PBEsol predicts that ZrTiSn2S8 in C2/m (-2.4% biaxial strain in the (001) plane) has an E_strained − E_unstrained of 9.019 meV per atom and an average in-plane normal stress (+ tensile, − compressive) of -2.599 GPa.